First-principles data

TiN(111), with a full layer of O in the places of the next N, and H on one O in three, carrying the product of O-H* + RuCp2 → O-Ru(C5H5)* + CpH, H2 adsorbed, 0.93 nm² supercell, gas pressure 10 Pa
functional: transition-state theory on rev-vdW-DF2//r2SCAN+rVV10
remark: not checked against measurements
log10 of the equilibrium fractional coverage by the intact molecule, ignoring reactions (250 °C): -7.8

B-Ta2O5, Mg_{Ta}
functional: DD-RSH-CAM
remark: this charge state isn't settled
distance from the Mg atom to its nearest neighbour, O (charge +1): 1.99 Å
displacement of the Mg atom from the lattice site (charge +1): 0.32 Å
distance from the Mg atom to its nearest neighbour, O (charge 0): 1.98 Å
displacement of the Mg atom from the lattice site (charge 0): 0.39 Å
distance from the Mg atom to its nearest neighbour, O (charge -2): 1.99 Å
displacement of the Mg atom from the lattice site (charge -2): 0.15 Å

gaseous Bi(vinyl)2, name: divinylbismuth
functional: r2SCAN-D4//ωB97X-D3(BJ)
remark: not checked against measurements
vertical ionization energy: 7.03 eV
adiabatic ionization energy: 7.05 eV
vertical electron affinity: 1.12 eV
adiabatic electron affinity: 1.25 eV
anion vertical detachment energy: 1.23 eV

Al/Rh(211) adlayer system with atomic Al, in-plane cell area 1.07 nm²
functional: rev-vdW-DF2
work function (16.9 per nm²): 4.68 eV
mean Bader charge per adsorbate (16.9 per nm²): 0.99 e

Cl-covered Si(001)-2×1, strained by −3.0% in its plane, reaction SiCl2(g) + Cl* → SiCl3* (insertion in a surface bond) at a surface Si atom, 2.22 nm² cell
functional: r2SCAN+rVV10
length of the new Si-Si bond in the product: 2.36 Å
length of the new Si-Cl bond in the product: 2.04 Å

gas-phase electron-impact dissociative ionization e + In(NH2)3 → In(NH2)2⁺ + NH2 + 2e
functional: r2SCAN-D4//ωB97X-D3(BJ)
remark: not checked against measurements
thermochemical threshold energy at 0 K: 9.53 eV

amorphous GaZnO_x (Ga/Zn = 1/5), O atom (bonded to 1 Ga and 3 Zn; 3.06 Å from the defect) at an O vacancy (charge +2; the missing O was bonded to 4 Zn; nearest metals Zn at 2.1 Å, Zn at 2.3 Å, Zn at 2.3 Å, Zn at 2.4 Å and Zn at 2.9 Å)
functional: HSE06 on r2SCAN geometries
remark: such values missed their lab check; a learned potential made the glass
quadrupole coupling C_Q of ¹⁷O: 3.91 MHz

Cu at the (11-24)[1-100] symmetric tilt grain boundary in hcp Ru, substituting for Ru, 1.55 solute atoms per nm²
functional: r2SCAN + Landauer transport
remark: this method missed its lab check on pure metals' clean boundaries; may not be converged
specific resistance added to the clean boundary's: -0.056 fΩ m²
specific resistance: 0.687 fΩ m²
mean electron reflection probability: 54.8 %
Landauer conductance per area: 0.7977 ×10¹⁵ S/m²